Calculated properties

La2Al2GeS8 (No. 36) | r2SCAN meta-GGA | elastic constant (C11): 115 GPa | elastic constant (C12): 48.5 GPa | elastic constant (C13): 32.3 GPa | elastic constant (C22): 105 GPa | elastic constant (C23): 29.0 GPa | elastic constant (C33): 64.7 GPa